Computed values

DFT (r2SCAN) predicts that WCaSrBaO6 [P222, orthorhombic] has a mean Bader atomic volume of barium of 22.5 Å³, a mean Bader atomic volume of strontium of 17.2 Å³, a mean Bader atomic volume of calcium of 10.9 Å³, a mean Bader atomic volume of tungsten of 8.5 Å³ and a mean Bader atomic volume of oxygen of 14.1 Å³.
DFT (r2SCAN) gives Mn2TiHf [P4/mmm, tetragonal] a mean Bader atomic volume of hafnium of 17.0 Å³, a mean Bader atomic volume of titanium of 11.6 Å³ and a mean Bader atomic volume of manganese of 18.4 Å³.
DFT (r2SCAN) gives ScFeAl [Imma] a mean Bader atomic volume of scandium of 11.8 Å³, a mean Bader atomic volume of iron of 20.7 Å³ and a mean Bader atomic volume of aluminum of 16.1 Å³.
r2SCAN+rVV10 predicts that C26H18Br2Cl2CuN4O6S2 [P-1] has a mean Bader atomic volume of bromine of 35.1 Å³ and a mean Bader atomic volume of chlorine of 30.2 Å³.
r2SCAN+U predicts that Na3CrP2O8 [C2/m, monoclinic] has a mean Bader atomic volume of sodium of 8.2 Å³, a mean Bader atomic volume of chromium of 7.8 Å³, a mean Bader atomic volume of phosphorus of 2.8 Å³ and a mean Bader atomic volume of oxygen of 14.7 Å³.
r2SCAN+U+rVV10 predicts that Ag2CuBr6 [P21/c] has a mean Bader atomic volume of silver of 19.4 Å³, a mean Bader atomic volume of copper of 12.3 Å³ and a mean Bader atomic volume of bromine of 31.3 Å³.
DFT (r2SCAN) gives Ta5W [Cmmm] a mean Bader atomic volume of tantalum of 17.1 Å³ and a mean Bader atomic volume of tungsten of 20.1 Å³.
DFT (r2SCAN) predicts that AlCu2BS4 [I-4, tetragonal] has a mean Bader atomic volume of copper of 13.4 Å³, a mean Bader atomic volume of aluminum of 5.2 Å³, a mean Bader atomic volume of boron of 3.9 Å³ and a mean Bader atomic volume of sulfur of 23.3 Å³.
r2SCAN+U gives WIn2NaF8 [C2/m, monoclinic] a mean Bader atomic volume of sodium of 9.7 Å³, a mean Bader atomic volume of indium of 21.9 Å³, a mean Bader atomic volume of tungsten of 11.4 Å³ and a mean Bader atomic volume of fluorine of 15.5 Å³.
DFT (r2SCAN) gives Ca2Ni3Zn [P63/mmc] a mean Bader atomic volume of calcium of 13.0 Å³, a mean Bader atomic volume of nickel of 17.7 Å³ and a mean Bader atomic volume of zinc of 16.7 Å³.
DFT (r2SCAN) gives AgPd15Fe4 [P4/mmm, tetragonal] a mean Bader atomic volume of iron of 10.8 Å³, a mean Bader atomic volume of palladium of 15.6 Å³ and a mean Bader atomic volume of silver of 15.0 Å³.
DFT (r2SCAN) predicts that Zn3RuY2 [R-3m, rhombohedral] has a mean Bader atomic volume of yttrium of 15.9 Å³, a mean Bader atomic volume of ruthenium of 23.7 Å³ and a mean Bader atomic volume of zinc of 17.7 Å³.
DFT (r2SCAN) gives Pt2Rh3V4 [C2/m, monoclinic] a mean Bader atomic volume of vanadium of 9.7 Å³, a mean Bader atomic volume of rhodium of 16.2 Å³ and a mean Bader atomic volume of platinum of 18.8 Å³.
r2SCAN+rVV10 predicts that Ba2Po3 [P-1, triclinic] has a mean Bader atomic volume of barium of 30.5 Å³ and a mean Bader atomic volume of polonium of 52.3 Å³.
r2SCAN+rVV10 gives CrCuK2S4 [Fddd, orthorhombic] a mean Bader atomic volume of potassium of 20.9 Å³, a mean Bader atomic volume of copper of 13.2 Å³, a mean Bader atomic volume of chromium of 9.9 Å³ and a mean Bader atomic volume of sulfur of 30.9 Å³.
DFT (r2SCAN) predicts that LaTlCs2F6 [P21/c, monoclinic] has a mean Bader atomic volume of cesium of 37.9 Å³, a mean Bader atomic volume of thallium of 30.3 Å³, a mean Bader atomic volume of lanthanum of 19.0 Å³ and a mean Bader atomic volume of fluorine of 18.8 Å³.